r²SCAN gives rhombohedral Hf2Si3C5 (space group R3m) (remark: doubtful: it includes the strain energy of another functional's geometry) an energy of formation of -0.2 eV per atom.
PET-OMAD-S (machine-learned potential) predicts that ZrHfC2 (space group R-3m) (remark: without LO-TO splitting) has a top optical phonon of 674 cm⁻¹.
AM05 predicts that a two-dimensional (2D) nanosheet of ordered MoS1.5Se0.5 (remark: doubtful) has an ionization potential of 5.6 eV.
PBEsol gives orthorhombic ordered Hf0.5Ti0.5Ge (space group Pmma) a volume of 17 Å³ per atom.
MACE-MPA-0 (machine-learned potential) gives rhombohedral Al2In3PSb4 (space group R3m) a lowest optical phonon at the zone centre (negative if imaginary) of 28.31 cm⁻¹.
PBE gives orthorhombic GaCuAsBr (space group I212121) an energy of formation of -0.2 eV per atom.
LAK predicts that cubic Laves phase Pt2Sr has a density of states within about 0.2 eV of the Fermi level of 0.610 states/eV per atom.
PBEsol gives orthorhombic ordered Ge0.625Si0.375 (space group Pmm2) a volume of 22 Å³ per atom.
PBE predicts that orthorhombic NiCoScY (space group Pmc21) has a volume of 18 Å³ per atom.
MACE-MPA-0+D3(BJ) (machine-learned potential) gives Hf4SSe7 (space group Cm) a bulk modulus of 34 GPa.
LDA gives cubic Al2HgS4 (space group Fd-3m) (on the lattice of HgCr2S4) a calculated smallest direct gap of 1.420 eV.
PBE gives tetragonal FeSrCO2 (space group P4/mmm) (-0.75% uniaxial strain along [001]) a calculated band gap of 0.0 eV.
PBE predicts that In2PAs (space group P3m1) has a density of 4.975 g/cm³, a mean distance to the nearest neighbour of 2.610 Å, a lattice constant a of 4.285 Å, a lattice constant c of 7.044 Å and a mean distance from the In site to its 4 nearest neighbours of 2.630 Å.
PBEsol predicts that orthorhombic ZrMoS4 (space group Cmmm) has a density of states within about 0.2 eV of the Fermi level of 0.729 states/eV per atom.
PET-OMat-S (machine-learned potential) predicts that tetragonal Pd3Ru2Si10 (space group I4/mmm) has a bulk modulus of 139 GPa.
PBEsol predicts that hexagonal ordered Ta0.5Nb0.5Co2 (space group P-6m2) (spins ferromagnetic) (remark: doubtful) has a net moment of 0.1 μB per atom.
PBEsol gives hexagonal FeCu (space group P-6m2) a lattice constant a of 2.473 Å, a lattice constant c of 4.230 Å, a density of 8.848 g/cm³, a mean distance to the nearest neighbour of 2.473 Å, a shortest distance from Cu to its first shell of neighbours of 2.473 Å and a longest distance from Cu to its first shell of neighbours of 2.552 Å.
r²SCAN predicts that Ni2CuIn3 (space group Cmmm) has a density of states within about 0.2 eV of the Fermi level of 0.410 states/eV per atom.
RPBE+D3 gives KLiH2S2 (space group P-4m2) (remark: doubtful) a hole mass (harmonic mean over directions) of 1.299 m_e.
In the lab, unstrained AlP (F-43m) shows a smallest direct gap of 3.62 eV. HSE06@PBE gives wurtzite aluminum phosphide (space group P63mc) (+3% uniaxial strain along [1-100], other dimensions held) a calculated smallest direct gap of 2.804 eV.
PW91 gives rhombohedral ordered Sn0.25Si0.25Ge0.5 (space group R3m) (remark: doubtful: it includes the strain energy of another functional's geometry) an energy of formation of 0.1 eV per atom.
PBE gives orthorhombic BaK2Si4 (space group Ima2) a hole mass (harmonic mean over directions) of 1.065 m_e.
optB88-vdW predicts that trigonal Pt2SnTe6 (space group P-3m1) (-1.6% uniaxial strain along [0001]) has a volume of 28 Å³ per atom.
r²SCAN gives Fe7Ir (space group P-6m2) (at 4 GPa) a lattice constant a of 4.957 Å, a lattice constant c of 3.895 Å, a density of 11.68 g/cm³, a mean distance to the nearest neighbour of 2.396 Å and a mean distance from the Ir site to its 12 nearest neighbours of 2.467 Å.